Calculated properties

Crystal & Case & Method & Lowest-energy spin multiplicity \\
\hline
gaseous Ru(allyl)(cod)⁻ & anion of: (allyl)(1,5-cyclooctadiene)ruthenium & ωB97M-V//ωB97X-D3(BJ) & 1 \\